Computed values

Within DFT (PBEsol), L21 Ni2MnGa is found to have a net magnetic moment of 0.99 μB/atom. Experiment gives it a saturation moment per atom of 1 μB (bulk samples). cubic NiRu (space group Pm-3m) (in the unit cell of NiAl) was studied in DFT (PBE), where its net magnetic moment equals 0.00 μB/atom. Within DFT (PBEsol), Mn2O3 (space group Ia-3) (+1.5% uniaxial strain along [001], other dimensions held) is found to have a net magnetic moment of 1.60 μB/atom. cubic TiTa2 (space group Fd-3m) was studied in r2SCAN meta-GGA, where its net magnetic moment equals 0.46 μB/atom. hexagonal Co4GeAs (space group P-6m2) was studied in DFT (PBE), where its net magnetic moment equals 0.21 μB/atom. Within DFT (PBEsol), rhombohedral NaSc2FeO6 (space group R-3) (in the unit cell of NaLa2FeO6) is found to have a net magnetic moment of 0.30 μB/atom. Within revPBE, cubic samarium monosulfide (SmS) (space group Fm-3m) is found to have a net magnetic moment of 2.97 μB/atom. orthorhombic HFeSe2 (space group Pnnm) (+3% isotropic strain within the (100) plane) was studied in DFT (PBEsol), where its net magnetic moment equals 0.22 μB/atom. orthorhombic Fe4Co3Ni (space group Cmmm) (-0.75% [010] uniaxial strain) was studied in r2SCAN meta-GGA, where its net magnetic moment equals 2.29 μB/atom. Within DFT-LDA, monoclinic FeCrSiGe (space group P21) (+1% isotropic strain within the (100) plane) is found to have a net magnetic moment of 0.40 μB/atom. orthorhombic Pb2FeNbO6 (space group Pmm2) (ferromagnetically ordered) was studied in r2SCAN meta-GGA, where its net magnetic moment equals 0.47 μB/atom. Within r2SCAN+rVV10, tetragonal distrontium rhodate (Sr2RhO4) (space group I4/mmm) (pressurized to 6 GPa) is found to have a net magnetic moment of 0.16 μB/atom. cubic chromium nitride was studied in MS2 (remark: not the ground state), where its net magnetic moment equals 1.38 μB/atom. Within DFT (PBE), LiCaCrF6 (space group P-31c) (spins alternating (0001) planes) is found to have a net magnetic moment of 0.00 μB/atom. cubic Mn3CuZn4 (space group Im-3m) was studied in revPBE, where its net magnetic moment equals 0.00 μB/atom. KCoF3 (space group P4/mmm) (-2% uniaxial strain along [100]) was studied in AM05, where its net magnetic moment equals 0.00 μB/atom.